## surface dissociation step H2(ad) → 2 H(ad) on ruthenium(0001) with a pre-existing chlorine coverage of 6.9 atoms per nm², slab area 1.02 × 10⁻¹⁴ cm² per cell
r²SCAN+rVV10//rev-vdW-DF2 results
remark: the same calculation in rev-vdW-DF2 missed its lab check on clean surfaces' barriers; any barrier to entering the layer is left out; the top lies below the separated reactants or products
energy of the transition state relative to the gas-phase reactant: -0.11 eV

## the reaction TaCl5* → TaCl4* + Cl* on Al-terminated Al3Ta(110) precovered with 4.3 I per nm², 1.4 nm² cell
r²SCAN+rVV10//rev-vdW-DF2 results
remark: the same calculation in rev-vdW-DF2 missed its lab check on clean surfaces' barriers; any barrier to entering the layer is left out
energy of the transition state relative to the gas-phase reactant: -0.21 eV

## surface step H2* → 2 H* over mixed Al/Rh-terminated RhAl(110) carrying 6.9 Cl per nm², slab area 1.01 × 10⁻¹⁴ cm² per cell
optB88-vdW//rev-vdW-DF2 results
remark: the same calculation in rev-vdW-DF2 missed its lab check on clean surfaces' barriers; any barrier to entering the layer is left out
energy of the transition state relative to the gas-phase reactant: -0.17 eV

## the reaction Rh(Me-amd)(CO)2* → Rh(Me-amd)(CO)* + CO* on Rh(111) precovered with 10.2 Si per nm², 1.57 nm² cell, Me-amd: N,N'-dimethylacetamidinate
rev-vdW-DF2 results
remark: this method missed its lab check on clean surfaces' barriers; the barrier may be too high, as the path starts above the reactants' lowest state
energy of the transition state relative to the gas-phase reactant: -2.51 eV

## reaction SiH3N(CH3)2* → SiH2N(CH3)2* + H* on Co/Si-terminated CoSi(100) precovered with 1.9 (Cp) per nm², slab area 1.56 × 10⁻¹⁴ cm² per cell
optB88-vdW//rev-vdW-DF2 results
remark: the same calculation in rev-vdW-DF2 missed its lab check on clean surfaces' barriers
energy of the transition state relative to the gas-phase reactant: -1.77 eV

## the reaction CO* → C* + O* on Mo(110) precovered with 6.2 I per nm², 1.12 nm² cell
r²SCAN+rVV10//rev-vdW-DF2 results
remark: the same calculation in rev-vdW-DF2 missed its lab check on clean surfaces' barriers; the barrier may be too high, as the path starts above the reactants' lowest state; any barrier to entering the layer is left out
energy of the transition state relative to the gas-phase reactant: -0.61 eV

## *SiF3I → *SiF2I + *F on the Co/Si-terminated CoSi2(110) facet
RPBE//rev-vdW-DF2 results
remark: the path may rise further; only an estimate, as no saddle converged
energy of the transition state relative to the gas-phase reactant: 0.58 eV

## reaction Ru(EtCp)2* → Ru(cyclo[C(CHCH3)CHCHCHCH])(EtCp)* + H* on Al-terminated RuAl(100) precovered with 6.2 CH3 per nm², slab area 1.61 × 10⁻¹⁴ cm² per cell
RPBE//rev-vdW-DF2 results
energy of the transition state relative to the gas-phase reactant: 2.96 eV